Calculated properties

Formula	Case	Functional	Remark	Result
O vacancy with 2 added H atoms near the amorphous HfO2/amorphous In2O3 interface	d_int = 0.0 Å (in a-HfO2, from interface #1)	HISS	one site in one model; a lower structure may be missing; the passivant doesn't stay bonded at the defect; a nearby site is lower; a lower state of another sort isn't counted; its depth differs with its charge; not checked against measurements	energy required to remove 2 H as free atoms, with EF at the VBM of amorphous In2O3 11.32 eV; total binding energy with respect to 2 isolated H atoms (positive = stable), Fermi level at the middle of the a-In2O3 band gap 8.36 eV
an O vacancy with added 2 H near the interface of amorphous HfO2 on amorphous InGa3Zn2O8	0.1 Å into the amorphous HfO2 from interface 2	HISS	one site in one model; the defect moves or rebonds away from this site; a lower structure may be missing; includes a wider rearrangement of the stack; not checked against measurements	total binding energy with respect to 2 isolated H atoms (positive = stable), with the charge state held at +2 4.44 eV; binding energy of 2 H relative to free atoms (positive = bound), with the Fermi level at the conduction band minimum of amorphous InGa3Zn2O8 4.44 eV
V_O + 2 H near the amorphous SiO2/amorphous InGaZnO4 interface, model 2	d_int = 0.5 Å (in a-InGaZnO4, from interface #1)	r²SCAN	one site in one model; includes a wider rearrangement of the stack; a lower structure may be missing; the passivant doesn't stay bonded at the defect; a nearby site is lower; a lower state of another sort isn't counted; an unsure charge correction; not checked against measurements	energy required to remove 2 H as free atoms, with EF at the VBM of amorphous InGaZnO4 8.61 eV; total binding energy with respect to 2 isolated H atoms (positive = stable), Fermi level at the middle of the a-InGaZnO4 band gap 7.10 eV
O vacancy decorated with 2 H atoms close to the a-Al2O3/bixbyite-In2O3(001) interface	d_int = 0.1 Å (in a-Al2O3, from interface #1)	HSE06	one site in one model; a nearby site is lower; a lower state of another sort isn't counted; a lower structure may be missing; the passivant doesn't stay bonded at the defect; the defect moves or rebonds away from this site; includes a wider rearrangement of the stack; an unsure charge correction; not checked against measurements	binding energy (positive if bound) relative to 2 free H atoms (Fermi level at the VBM of bixbyite In2O3) 11.34 eV; binding energy (positive if bound) relative to 2 free H atoms (Fermi level at mid-gap of bixbyite In2O3) 8.74 eV; binding energy (positive if bound) relative to 2 free H atoms (Fermi level at the CBM of bixbyite In2O3) 6.13 eV
In vacancy with 2 added H atoms near the amorphous Al2O3/amorphous In3GaZn2O8 interface	d_int = 2.3 Å (in a-In3GaZn2O8, from interface #1)	HSE06	one site in one model; includes a wider rearrangement of the stack; not checked against measurements	total binding energy with respect to 2 isolated H atoms (positive = stable), with the charge state held at +2 9.32 eV; total binding energy with respect to 2 isolated H atoms (positive = stable), with the charge state held at -1 8.94 eV; energy required to remove 2 H as free atoms, with EF at the VBM of amorphous In3GaZn2O8 9.32 eV; binding energy of 2 H relative to free atoms (positive = bound), with the Fermi level at the conduction band minimum of amorphous In3GaZn2O8 8.41 eV
an O vacancy with added 2 H near the interface of amorphous Al2O3 on amorphous InGa3Zn2O8	4.9 Å into the amorphous InGa3Zn2O8 from interface 1	HISS	one site in one model; the passivant doesn't stay bonded at the defect; not checked against measurements	binding energy of 2 H relative to free atoms (positive = bound), with the Fermi level at the conduction band minimum of amorphous InGa3Zn2O8 4.31 eV
O vacancy with 2 added H atoms near the amorphous Al2O3/amorphous InGaZn4O7 interface	d_int = 0.2 Å (in a-Al2O3, from interface #1)	HSE06	one site in one model; a nearby site is lower; a lower state of another sort isn't counted; a lower structure may be missing; the passivant doesn't stay bonded at the defect; not checked against measurements	energy required to remove 2 H as free atoms, with EF at the VBM of amorphous InGaZn4O7 8.51 eV; total binding energy with respect to 2 isolated H atoms (positive = stable), Fermi level at the middle of the a-InGaZn4O7 band gap 6.04 eV
O vacancy with 2 added H atoms near the amorphous Al2O3/amorphous SiO2 interface	d_int = 1.2 Å (in a-Al2O3, from interface #1)	HSE06	one site in one model; a nearby site is lower; a lower state of another sort isn't counted; includes a wider rearrangement of the stack; a lower structure may be missing; the passivant doesn't stay bonded at the defect; an unsure charge correction; not checked against measurements	energy required to remove 2 H as free atoms, with EF at the VBM of amorphous Al2O3 9.82 eV